When a neutral Zr vacancy (site 1 of 3) in Zr5Cu3 in P4/mmm (32-atom cell) is calculated with GGA-PBEsol, the N(E) within ~0.4 eV of EF is 0.856 states/eV per atom. When tetragonal Mg₁₂PdIn₃ in P4/mmm is calculated with GGA-PBEsol, the N(E) within ~0.4 eV of EF is 0.414 states/eV per atom. We ran r²SCAN on orthorhombic Ni₃Ag₃Sn₂ in Pmm2 and found that its N(E) within ~0.4 eV of EF is 0.588 states/eV per atom. We ran r²SCAN on a neutral vacancy on the Al sublattice (V_Al) (site 3 of 4) in trigonal Mo₂CuAl₉ in P312 (36 atoms/cell) and found that its N(E) within ~0.4 eV of EF is 0.493 states/eV per atom. We ran r²SCAN on neutral interstitial H (Hᵢ) in orthorhombic MnFeAl₁₂ in Amm2 (28 atoms/cell) and found that its N(E) within ~0.4 eV of EF is 0.287 states/eV per atom. When Si substituting for In (4-fold site) in MgSnIn4S8 in R3m (1 in 8) is calculated with HSE, the N(E) within ~0.4 eV of EF is 0.091 states/eV per atom. We ran GGA-PBEsol on an Au-on-Pt substitution (Au_Pt) (next to 4 Ge, 3 Pd and 3 Pt) in trigonal PdPt₂NiGe₂ in P3m1 (1/12 substitution) and found that its N(E) within ~0.4 eV of EF is 0.357 states/eV per atom. We ran HSE on hexagonal WRh₅ in P-62m and found that its N(E) within ~0.4 eV of EF is 0.745 states/eV per atom. When trigonal ZrPtSe₂Te₂ in P-3m1 is calculated with r²SCAN+SOC, the N(E) within ~0.4 eV of EF is 0.292 states/eV per atom. We ran DFT-LDA on a Ga-on-Au substitution (Ga_Au) (next to 2 Au and 10 Cu) in orthorhombic Au₃Cu₁₃ in Amm2 (1/6 substitution) and found that its N(E) within ~0.4 eV of EF is 0.278 states/eV per atom. When a vanadium-on-Nb substitution in tetragonal HfNb₂Mo in P4/mmm (1/16 substitution) is calculated with GGA-PBEsol, the N(E) within ~0.4 eV of EF is 1.170 states/eV per atom. We ran N12 on orthorhombic Zr₆SnGeSi₂ in Amm2 and found that its N(E) within ~0.4 eV of EF is 0.732 states/eV per atom and its formation energy referenced to the Cmmm phases of Zr₃GeSi and Zr₃SnSi is 8.435 meV per atom. We ran r²SCAN+SOC on orthorhombic Ba₂Pt₄Ga₃Sb in C222 and found that its N(E) within ~0.4 eV of EF is 0.402 states/eV per atom. When CaPdIn in P31m is calculated with MS-B86bl, the N(E) within ~0.4 eV of EF is 0.475 states/eV per atom. We ran r²SCAN+D3(BJ)-ATM on neutral interstitial C (Cᵢ) in tetragonal Zr₂Ru₃In in P4/mmm (24 atoms/cell) and found that its N(E) within ~0.4 eV of EF is 0.344 states/eV per atom. We ran HISS on monoclinic Sr₃LaPt₈ in Cm and found that its N(E) within ~0.4 eV of EF is 0.503 states/eV per atom.